Calculated properties

At the r2SCAN meta-GGA level, orthorhombic Rh5Ti3 (#55) (geometry optimized at the r²SCAN level, axis convention c < a < b) shows a ρλ along the a axis at constant λ of 22.7 ×10⁻¹⁶ Ω m², a product of bulk resistivity and electron mean free path for current along b, with constant mean free path of 15.4 ×10⁻¹⁶ Ω m², a ρ₀λ product along c (constant mean free path approximation) of 18.5 ×10⁻¹⁶ Ω m² and a resistivity-mean free path product ρλ in the constant-λ approximation (from the orientationally averaged conductivity) of 18.4 ×10⁻¹⁶ Ω m².

At the r2SCAN on HSE06 geometries level, Ru on Hf's site in monoclinic HfO2 (P21/c) (charge +1, spin 3/2, about C1 symmetry, nucleus: O with 1 Ru at 2.06 Å and 3 Hf at 2.18 to 2.31 Å, 2.06 Å from the atom with the most spin) (remark: in a test radical the isotropic part was over 25% off the all-electron value) shows a Fermi contact hyperfine coupling a_iso of ¹⁷O of -6.46 MHz and an electron–nuclear dipolar coupling constant T for ¹⁷O (A∥ = A_iso + 2T) of 2.73 MHz.

At the r2SCAN meta-GGA level, N on the O site in tetragonal zirconium oxide (remark: this charge state isn't settled) shows a QTAIM charge of the N atom with the defect in the +5 charge state of 0.37 e, a QTAIM charge of the N atom with the defect in the +4 charge state of 0.07 e, a QTAIM charge of the N atom with the defect in the +2 charge state of -0.47 e, a QTAIM charge of the N atom with the defect in the +1 charge state of -0.96 e and a QTAIM charge of the N atom with the defect in the -1 charge state of -1.70 e.

According to ωB97M-V//ωB97X-D3(BJ), the gas-phase dissociative ionization e⁻ + Ru(iPrCp) → Ru + iPrCp⁺ (rearranged) + 2 e⁻ (remark: not checked against measurements; an atom's spin-orbit lowering may be too small) has a thermodynamic threshold energy at 0 K of 10.35 eV.

At the rev-vdW-DF2 level, AlH(CH3)2I(ads) → AlH(CH3)I(ads) + CH3(ads) on Al3Ti(110) with Al termination (remark: this method missed its lab check; a bond is so stretched that an adsorbate may be little more than its pieces; only an estimate, as no saddle converged) shows an activation barrier relative to the adsorbed reactant of 0.19 eV.

According to B2GP-PLYP-D3(BJ)//ωB97X-D3(BJ), the gas-phase dissociative electron attachment e⁻ + HfOBr2 → HfOBr⁻ + Br (remark: not checked against measurements) has a thermodynamic threshold energy at 0 K of 2.41 eV.

According to LAK on r2SCAN geometries, an O atom (bonded to 1 Ga and 2 Zn at 1.78 to 1.93 Å) in non-crystalline InGaZnO4 formed by cooling at 270 kelvin per picosecond (quenched structure 1, no defects) (remark: such values missed their lab check; a learned potential made the glass) has an oxygen-17 quadrupolar coupling C_Q of 4.94 MHz.

According to r2SCAN-D4//ωB97X-D3(BJ), the dissociative (e,2e) reaction of gas-phase IrF2Cl2 leading to neutral IrF2Cl and the Cl⁺ ion (remark: not checked against measurements) has a thermodynamic threshold energy at 0 K of 16.05 eV.

At the rev-vdW-DF2 level, an ordered monolayer of the thiol C4H10S (R-SH → RS* + H*, R = butyl, H* on a surface anion) on bare m-WO3(001) surface (molecules packed at 1.84 per nm², 1 to a cell) (remark: this kind of calculation missed its lab check; such tilts were far too large; protons moved, so the layer isn't quite the equation's product) shows a chain tilt angle from the surface normal of 80 deg.

According to TASK on r2SCAN geometries, Bi-doped SiGe (F-43m, 2.2×10²⁰ cm⁻³, 0.926% of Ge sites substituted) (non-SOC calculation, ordered alloy host at its undoped r2SCAN lattice constants, periodic neutral impurity array) (remark: the same calculation in HSE06 missed its lab check) has an electron effective mass from the plasma frequency (undoped host, rigid bands, same n) of 0.306 m_0 and an unscreened free-carrier plasma energy from rigid filling of the undoped host's conduction bands to the same electron concentration of 0.988 eV.

At the r2SCAN+rVV10 level, the reaction Ru(EtCp)(dmpd) → C14H19Ru* + H* (by C-H scission; Ru(EtCp)(dmpd) = (2,4-dimethylpentadienyl)(ethylcyclopentadienyl)ruthenium) at a full inhibitor layer of butanethiol (bound by BuSH → C4H9S* + ½ H2; 5.7 per nm²), less one molecule per cell, on Ru (0001), bare (A = 1.57 nm² per cell) (remark: not checked against measurements) shows a reaction energy before product desorption, relative to the separated reactants of 1.39 eV.

According to rev-vdW-DF2 on r2SCAN+rVV10 geometries, single Mg atom on suspended single-layer 1H-WSe2 with one V_Se in the top face (remark: the same calculation in r2SCAN+rVV10 missed its lab check) has a binding strength at the deepest site, measured from the isolated atom (positive if bound) of 0.95 eV and a relative energy of the deepest site (zero: adatom on pristine sheet) of -0.70 eV.